First-principles data

fluorinated wurtzite ZnO(10-10), with 11.9 F per nm², surface Zn atom (bonded to 2 O and 2 F, and to F of the adsorbate; 2.7 Å below the adsorbate-free surface's top heavy atom) beside reacted XeF2 (split into FXe (on O) and F (on Zn)), coverage 0.75 per nm²
functional: HSE06 ΔSCF on r²SCAN+rVV10 geometries
remark: its lab check passed, but had no case like this; the surface is metastable, as it has a lower form; other products may be lower
zinc 2p3/2 core-electron binding energy shift (ΔCEBE) from the same level in the substrate: 0.72 eV